Formula & Space group & Method & Result \\
\hline
SiC: 4H-SiC with 2 C and 1 O added, and 1 Si removed, structure 6d08db & - & PBEsol & E − E_initial -1.73 eV \\
CsVO2(OH)2 & Fdd2 & r2SCAN & magnetization M 0.00 μB per atom \\